First-principles data

| crystal | symmetry | case | method | remark | result |
|---|---|---|---|---|---|
| alpha-quartz SiO2 | P3221 | interstitial O next to interstitial O, charge -1, spin 1/2, about C1 symmetry, nucleus: O with 2 Si at 1.61 to 1.64 Å, 2.42 Å from the atom with the most spin | PBEsol on HSE06 geometries | - | isotropic hyperfine parameter a for ¹⁷O -1.18 MHz; axial component of the ¹⁷O hyperfine tensor, (A∥ − A_iso)/2 -5.36 MHz; ¹⁷O quadrupolar coupling constant CQ -5.26 MHz; spin density integrated over the atom's Voronoi cell 0.030 electrons |
| InGaZnO4 | P2/m | vacancy of Zn, Ga and Zn ordered in rows, charge +1, spin 1/2, about C1 symmetry, nucleus: O with 1 O at 1.32 Å, 1 Ga at 2.03 Å and 1 Zn at 2.18 Å, 1.32 Å from the atom with the most spin | PBEsol on HSE06 geometries | the state is in doubt | isotropic hyperfine parameter a for ¹⁷O -20.6 MHz; axial component of the ¹⁷O hyperfine tensor, (A∥ − A_iso)/2 -55.1 MHz; ¹⁷O quadrupolar coupling constant CQ -12.7 MHz; spin density integrated over the atom's Voronoi cell 0.322 electrons |
| sapphire (Al2O3) | - | complex of nitrogen on the oxygen site and an aluminum vacancy (NO–VAl), charge -3, spin 1/2, about C1 symmetry, nucleus: O with 4 Al at 1.84 to 1.99 Å, 2.62 Å from the atom with the most spin | HSE06 | - | isotropic hyperfine parameter a for ¹⁷O -16.1 MHz; axial component of the ¹⁷O hyperfine tensor, (A∥ − A_iso)/2 -6.69 MHz; ¹⁷O quadrupolar coupling constant CQ 2.36 MHz; EFG asymmetry parameter η 0.47; spin density integrated over the atom's Voronoi cell 0.038 electrons; site-projected net spin of s character (PAW sphere) 0.002 electrons |
| monoclinic HfO2 | - | iron on the hafnium site (FeHf), charge 0, spin 2, about C1 symmetry, nucleus: O with 1 Fe at 2.02 Å and 2 Hf at 2.06 to 2.12 Å, 2.02 Å from the atom with the most spin | DD-PBE0 on HSE06 geometries | the ground state is unsure | isotropic hyperfine parameter a for ¹⁷O -19.4 MHz; axial component of the ¹⁷O hyperfine tensor, (A∥ − A_iso)/2 -4.03 MHz; ¹⁷O quadrupolar coupling constant CQ -2.68 MHz; spin density integrated over the atom's Voronoi cell 0.166 electrons |
| wurtzite ZnO | No. 186 | complex of magnesium on the zinc site and a zinc vacancy (MgZn–VZn), charge 0, spin 1, about C1 symmetry, nucleus: O with 3 Zn at 2.00 to 2.01 Å, 3.66 Å from the atom with the most spin | DD-PBE0 on HSE06 geometries | - | isotropic hyperfine parameter a for ¹⁷O -26.0 MHz; axial component of the ¹⁷O hyperfine tensor, (A∥ − A_iso)/2 -61.2 MHz; ¹⁷O quadrupolar coupling constant CQ -12.7 MHz; spin density integrated over the atom's Voronoi cell 0.832 electrons |
| rutile (TiO2) | - | magnesium on the titanium site (MgTi), charge -1, spin 1/2, about Cs symmetry, nucleus: O with 3 Ti at 1.94 to 1.98 Å, 2.69 Å from the atom with the most spin, mean of 2 alike | PBEsol on HSE06 geometries | this charge is never the stable one | isotropic hyperfine parameter a for ¹⁷O -2.63 MHz; axial component of the ¹⁷O hyperfine tensor, (A∥ − A_iso)/2 -6.17 MHz; ¹⁷O quadrupolar coupling constant CQ 1.08 MHz; spin density integrated over the atom's Voronoi cell 0.038 electrons |
| m-ZrO2 | - | carbon on the oxygen site (CO), charge +2, spin 1, on the O site with 3 Zr at a mean 2.09 Å, about C1 symmetry, nucleus: O with 4 Zr at 2.13 to 2.32 Å, 2.58 Å from the atom with the most spin | PBEsol on HSE06 geometries | this charge is never the stable one; the ground state is unsure | isotropic hyperfine parameter a for ¹⁷O -10.1 MHz; axial component of the ¹⁷O hyperfine tensor, (A∥ − A_iso)/2 -3.03 MHz; ¹⁷O quadrupolar coupling constant CQ -0.93 MHz; spin density integrated over the atom's Voronoi cell 0.044 electrons |